First-principles data

Task: estimate the DFT (r2SCAN) result for Pd2AuGa (P4/mmm).
Answer: Re εr at 633 nm wavelength -11 and ε″(633 nm) 30

Q: What does DFT (r2SCAN) give for Na2Au (I4/mcm)?
A: The Re εr at 633 nm wavelength is -11 and the ε″(633 nm) is 3.2.

Task: estimate the DFT (r2SCAN) result for La5Ir2AgIn2 (P4/mbm).
Answer: Re εr at 633 nm wavelength -2.4 and ε″(633 nm) 16

Q: What does DFT (r2SCAN) give for Ta3PdAg (I4mm)?
A: The Re εr at 633 nm wavelength is 5.3 and the ε″(633 nm) is 24.

Task: estimate the DFT (r2SCAN) result for MgTiNiPt (F-43m).
Answer: Re εr at 633 nm wavelength -1.1 and ε″(633 nm) 20

Q: What does DFT (r2SCAN) give for La2Pd3Cu (Pmm2)?
A: The Re εr at 633 nm wavelength is 6.9 and the ε″(633 nm) is 16.

Task: estimate the DFT (r2SCAN) result for Sr6Rh2Pd (P-31m).
Answer: Re εr at 633 nm wavelength -4.3 and ε″(633 nm) 9.5

Task: estimate the DFT (r2SCAN) result for SrPdAl4 (Cmcm).
Answer: Re εr at 633 nm wavelength -8.2 and ε″(633 nm) 23

Q: What does DFT (r2SCAN) give for VRuIrAl (F-43m)?
A: The Re εr at 633 nm wavelength is 22 and the ε″(633 nm) is 33.

Q: What does DFT (r2SCAN) give for Sr3In2Sn4 (C2/m)?
A: The Re εr at 633 nm wavelength is 10 and the ε″(633 nm) is 22.

Q: What does DFT (r2SCAN) give for Ca2RuCu3Ge4 (P-4m2)?
A: The Re εr at 633 nm wavelength is -7.5 and the ε″(633 nm) is 12.

Q: What does DFT (r2SCAN) give for Y2Pd3Ge5 (Ibam)?
A: The Re εr at 633 nm wavelength is -1.7 and the ε″(633 nm) is 20.

Q: What does DFT (r2SCAN) give for Pd2Ge (P4/nmm)?
A: The Re εr at 633 nm wavelength is -8.7 and the ε″(633 nm) is 21.

Q: What does DFT (r2SCAN) give for NbSn2 (P6222)?
A: The Re εr at 633 nm wavelength is 11 and the ε″(633 nm) is 29.

Q: What does DFT (r2SCAN) give for NdPdGa (Pnma)?
A: The Re εr at 633 nm wavelength is -5.0 and the ε″(633 nm) is 15.

Task: estimate the DFT (r2SCAN) result for Mn2CoZn (P4mm).
Answer: Re εr at 633 nm wavelength 3.2 and ε″(633 nm) 29

Q: What does DFT (r2SCAN) give for YZr3N4 (Cmmm)?
A: The Re εr at 633 nm wavelength is -9.2 and the ε″(633 nm) is 1.2.

Task: estimate the DFT (r2SCAN) result for Li2PdIn (F-43m).
Answer: Re εr at 633 nm wavelength -13 and ε″(633 nm) 3.4

Q: What does DFT (r2SCAN) give for LaRu2GeN (Cmcm)?
A: The Re εr at 633 nm wavelength is 2.3 and the ε″(633 nm) is 22.

Task: estimate the DFT (r2SCAN) result for UFe2Si2 (I4/mmm).
Answer: Re εr at 633 nm wavelength 1.7 and ε″(633 nm) 18

Q: What does DFT (r2SCAN) give for MoAl3 (Immm)?
A: The Re εr at 633 nm wavelength is 25 and the ε″(633 nm) is 19.

Q: What does DFT (r2SCAN) give for Sc4PtCu2Ag (R-3m)?
A: The Re εr at 633 nm wavelength is -4.4 and the ε″(633 nm) is 7.1.

Q: What does DFT (r2SCAN) give for YTi4Ir5 (P4/mmm)?
A: The Re εr at 633 nm wavelength is 7.3 and the ε″(633 nm) is 21.

Q: What does DFT (r2SCAN) give for Sr2In5Sn4 (C2/m)?
A: The Re εr at 633 nm wavelength is -9.5 and the ε″(633 nm) is 26.